compound	space group	theory	crystal density [g/cm^3]	energy above the lowest-energy combination of other phases [meV per atom]	cohesion energy [eV/atom]
orthorhombic LuTeF	Pnma, orthorhombic	r²SCAN+rVV10	7.66	26	5.47